First-principles data

HSE06 hybrid DFT predicts that monoclinic Ba$_2$Te$_3$O$_8$ [No. 15] has an electronic part of the relative permittivity (ε$_{el}$) of 2.69, an optical index n of 1.64, a birefringence δ of 0.175, a R (below E$_g$) of 0.059 and an optical polarizability of 27.1 Å³ per formula unit.